First-principles data

According to r2SCAN+rVV10, Ba2N (P63mc, hexagonal) has a density of 4.60 g/cm³, an energy above competing phases of -22 meV/atom, a cohesive energy of 3.72 eV/atom and a states at Fermi level of 0.63 per eV per atom.

At the r2SCAN+rVV10 level, Hg7MoAs6P6O (P1, triclinic) shows a formation energy of 0.06 eV per atom.

At the r2SCAN+U+rVV10 level, CuGd2O4 (I4/mmm, tetragonal) shows a largest atomic moment of 6.84 μB, a magnetisation of 0.00 T and a lead of parallel spins over the best other order of -59 meV per magnetic atom.

At the r²SCAN level, the (100) surface of HfTa3Si2 (Fmm2) shows a work function of 4.52 eV.

According to r²SCAN, SnLuF7 (P21/c, monoclinic) has a density of 5.60 g/cm³, an energy above competing phases of -67 meV/atom and a cohesive energy of 5.00 eV/atom.

At the r²SCAN level, the (310) face of GaFe8 (I4/mmm, tetragonal) shows a surface energy of 2.32 J/m².

According to r²SCAN, LiNaS (Pnma, orthorhombic) has a formation energy of -1.40 eV per atom.

According to r2SCAN+rVV10, IrAsSe (P21, monoclinic) has a volume of 17.6 Å³ per atom.